crystal, case, functional, remark, result
clean Si(001)-2×1, "reaction NH3(g) → NH2* + H* (dissociative adsorption; NH2 goes to the Si atom and H to the Ge atom) at neighbouring atoms of two dimers in one row (bare Si and bare Ge), 2.36 nm² cell", rev-vdW-DF2//r²SCAN+rVV10, "r2SCAN+rVV10 missed its lab check on barriers; a state with two lone dangling bonds may have a lower, spin-polarized form", transition-state energy relative to the separated reactants -0.41 eV; activation energy for the back reaction 0.85 eV
5-fold site on the ScF3(100) surface, "reaction Sc(acac)2* + F* → Sc vacancy + ScF(acac)2(g) at a top Sc atom (originally bonded to 5 F), simulation cell with a 1.62 nm² cross-section parallel to the surface", ωB97M-V//r²SCAN+rVV10, not checked against measurements; a state may be metastable; crowded by its periodic images; the vacancy's form may be peculiar to r2SCAN+rVV10, desorption energy of the etching product 4.86 eV
"H-transfer step from adsorbed CH3NCH2O to the Cu(111) surface, CH3NCH2O* → CH3NCHO* + H*", -, RPBE//rev-vdW-DF2, not checked against measurements, reaction energy with each species adsorbed separately -0.98 eV
clean ruthenium (0001) surface, "tricarbonyl(cycloheptatriene)molybdenum adsorbed, cell footprint 1.01 nm²", r²SCAN+rVV10, the adsorbed molecule has a nearly broken bond, "supercell dipole moment change due to adsorption, positive when the positive end points to the vacuum 0.39 e Å; ΔWF upon adsorption -0.74 eV; zero-point energy correction to the adsorption energy -0.19 eV; harmonic adsorption entropy at 250 °C and 1 bar -237 J/(mol K)"